DFT results

We ran HISS + one-dimensional multiphonon theory with HSE06 coupling on copper on the aluminum site (CuAl) in alpha-alumina in R-3c (N↑ − N↓ equivalent to 2 μB at q = 0 and 1 μB at q = -1) (remark: the carrier changes its orbital on the way; other routes probably dominate; such values missed their lab check badly, and real capture can be far faster) and found that its direct multiphonon hole capture cross-section at 300 K, charge state -1 is 8.1e-21 cm².
When manganese on the magnesium site (MnMg) in B1 magnesium oxide (N↑ − N↓ equivalent to 3 μB at q = +2 and 4 μB at q = +1) is calculated with r²SCAN + one-dimensional multiphonon theory with HSE06 coupling (remark: the carrier changes its orbital on the way; from an extrapolated curve; other routes probably dominate; such values missed their lab check badly, and real capture can be far faster), the direct multiphonon electron capture cross-section at 300 K, charge state +2 is 1.9e-22 cm².